Computed values

HSE06 predicts that Pd$_{3}$TaMg$_{2}$ (space group P4/mmm) has a calculated band gap of 0.00 eV.

PBEsol gives CoOs$_{3}$Sc$_{2}$ (space group R$\bar{3}$m) a density of states within about 0.4 eV of the Fermi energy of 0.926 states/eV per atom, a spin polarization around the Fermi energy of -13.46 %, a maximum zone-centre vibrational frequency of the computational cell of 277.3 cm^-1 and a largest local magnetic moment (spin contribution) of 0.425 μ_B.

r²SCAN+D3(BJ) predicts that SnTe2 (space group P-3m1) has a density of states within about 0.4 eV of the Fermi energy of 0.505 states/eV per atom.

SevenNet-l3i5 (machine-learned potential) predicts that Ni$_{2}$ZrGe$_{2}$ (space group I4/mmm) has an E$_{form}$ of -0.57 eV/atom.

PBEsol predicts that ordered MgSn$_{0.5}$Ge$_{0.5}$O$_{3}$ (space group Amm2) (2:2 superlattice) has a 50th-percentile optical transition energy of 9.143 eV.

r2SCAN gives Al$_{2}$ZnMg$_{2}$ (space group P2/m) a cell volume per atom of 18.3 Å³/atom.

r²SCAN+D3(BJ) gives SnZrS$_{2}$Se$_{2}$ (space group Cm) a lattice constant a of 13.69 Å, a b lattice parameter of 3.727 Å, a c-axis length of 6.557 Å, a crystallographic density D$_{x}$ of 4.832 g cm⁻³, a ⟨d$_{NN}$⟩ of 2.583 Å and a lattice parameter β (conventional cell) of 117.4 degrees.

r2SCAN gives CrVMoTaC$_{2}$ (space group Pm) (2:2 superlattice) a mean Cr–neighbor distance (3 nearest neighbors) of 2.002 Å and a mean V–neighbor distance (3 nearest neighbors) of 2.049 Å.